{"formula": "Ge2 Si1 Sn1", "sg": "Pmn21", "case": "In_{Sn}, 1/8 substitution", "xc": "DFT (LDA)", "density of states within about 0.4 eV of the Fermi energy [states/eV per atom]": 0.098}
{"formula": "FeNiP4", "sg": "P2/m", "case": "(110) surface, 10.0 Å film", "xc": "DFT-r2SCAN", "remark": "doubtful: it includes the strain energy of another functional's geometry", "surface energy per unit area [J/m^2]": 1.06}
{"formula": "akimotoite (MgSiO3)", "sg": "R-3", "xc": "PBE0", "calculated band gap [eV]": 8.44, "measured": "MgSiO3 (enstatite, Pbca): band gap = 8.8 eV (300 K, normal-incidence specular reflectance)"}
{"formula": "NaTlO2", "sg": "R-3m", "case": "In substituting for Tl, 1 in 7", "xc": "HSE06@PBE", "calculated max. energy gap near EF [eV]": 1.927, "calculated electronic gap between occupied and empty levels [eV]": 1.927}
{"formula": "ScAlGa", "sg": "Imma", "xc": "DFT-PBEsol", "ρ [g/cc]": 4.555, "average nearest-neighbor distance [Å]": 2.773, "unit-cell edge length a [Å]": 5.251, "b [Å]": 5.299, "c-axis length [Å]": 7.423, "average bond length from Al to its 6 closest atoms [Å]": 2.629}
{"formula": "cubic perovskite EuTiO3", "xc": "DFT-PBEsol", "unit-cell edge length a [Å]": 3.879, "ρ [g/cc]": 7.052, "average nearest-neighbor distance [Å]": 2.100, "average bond length from Eu to its 12 closest atoms [Å]": 2.743, "measured": "a = 3.905 Å (cubic perovskite), density = 6.952 g/cm³ (perovskite type, X-ray cell volume)"}
{"formula": "Cd1 Hg1 S6 Zn4", "sg": "Pm", "xc": "DFT-PBEsol", "conduction-band effective mass [mₑ]": 0.13}
{"formula": "As2 S3", "sg": "P-1", "case": "nanosheet, 1L", "xc": "HSE06@PBE", "calculated minimum direct band gap [eV]": 3.172, "measured": "bulk As2 S3 (phase not stated): smallest direct gap = 2.9 eV (single crystal, optical absorption and reflectivity)"}
{"formula": "B2 TiZn", "sg": "Pm-3m", "case": "(110)-oriented surface, d_slab = 6.6 Å", "xc": "DFT-PBE", "remark": "doubtful: it includes the strain energy of another functional's geometry", "surface energy per unit area [J/m^2]": 2.14}
{"formula": "C3 Nb1 Ta2", "sg": "Immm", "case": "(001)-oriented surface, d_slab = 19.0 Å", "xc": "DFT-PBE", "average nearest-neighbor distance [Å]": 2.202, "film thickness (nucleus to nucleus) [Å]": 17.47, "shortest interatomic distance [Å]": 2.095}
{"formula": "Cd2 Ge1 O6 Sn1", "sg": "R3", "xc": "PBE+D3(BJ)", "calculated band gap [eV]": 0.74}
{"formula": "Nb1 S4 W1", "case": "neutral V_{S} (next to 2 Nb and 1 W) in a sheet, supercell of 36 atoms", "xc": "DFT-PBEsol", "remark": "doubtful", "work function [eV]": 5.81}
{"formula": "K2 O3 Zn2", "sg": "P21/c", "xc": "DFT-HSE06", "calculated band gap [eV]": 3.14}
{"formula": "orthorhombic CuTe", "case": "nanosheet, 1L", "xc": "r²SCAN+D3(BJ)", "average nearest-neighbor distance [Å]": 2.585, "height difference Δz between the highest and lowest atoms [Å]": 3.817, "unit-cell edge length a [Å]": 3.249, "b [Å]": 3.943}
{"formula": "Co1 Ir1 Ni1 Si6", "sg": "I4mm", "xc": "SevenNet-l3i5 (machine-learned potential)", "average volume per atom [Å3/atom]": 13.8}
{"formula": "B3 MgSe", "case": "(110)-oriented surface, d_slab = 8.4 Å", "xc": "vdW-DF", "calculated minimum direct band gap [eV]": 2.846, "measured": "bulk MgSe (zinc blende, F-43m): band gap = 4.05 eV (300 K)"}
{"formula": "Al1 In1 N2", "sg": "P3m1", "xc": "DFT (LDA)", "calculated max. energy gap near EF [eV]": 1.111, "calculated electronic gap between occupied and empty levels [eV]": 1.111, "measured": "Al0.5In0.5N (alloy, wurtzite, P63mc): optical gap = 2.56 eV (film, sputtered on sapphire, degenerate n-type 10^20-10^21 cm-3, Burstein-Moss shifted)"}
{"formula": "Cd2SSe", "sg": "P3m1", "xc": "DFT-HSE06", "calculated max. energy gap near EF [eV]": 1.736, "calculated electronic gap between occupied and empty levels [eV]": 1.736}
{"formula": "hexagonal Na3Bi", "sg": "P63/mmc", "case": "neutral Na vacancy (9-fold site), 24-atom cell", "xc": "HSEsol", "remark": "doubtful: the step to a band edge, which was taken from another method's bands, may not hold here", "calculated electronic gap between occupied and empty levels [eV]": 0.000}
{"formula": "Al3 Cu2 In1", "sg": "Fmm2", "case": "(110)-oriented surface, d_slab = 6.5 Å", "xc": "DFT-PBEsol", "surface energy per unit area [J/m^2]": 1.06}
{"formula": "GaAlNP", "sg": "Pmm2", "case": "S substituting for P, 1 in 8", "xc": "DFT-PBE", "unit-cell edge length a [Å]": 3.491, "b [Å]": 3.580, "c-axis length [Å]": 4.961, "average distance from the dopant site to its 4 nearest neighbors [Å]": 2.367, "volume change per atom [%]": -0.068}
{"formula": "La1 Pt3 Zn2", "sg": "Cmmm", "xc": "DFT-PBE", "density of states within about 0.4 eV of the Fermi energy [states/eV per atom]": 0.445}
{"formula": "SnSi7", "sg": "Pm", "case": "neutral Si vacancy (site 2 of 7), under -1% of biaxial strain in the (001) plane ({10-10} on the underlying hexagonal axes), 32-atom cell", "xc": "DFT-PBEsol", "calculated electronic gap between occupied and empty levels [eV]": 0.000}
{"formula": "N4 Sc1 Ti3", "sg": "Pm-3m", "xc": "DFT (LDA)", "ΔH_mix relative to ScN (Fm-3m) and TiN (Fm-3m) [meV per atom]": 25.90}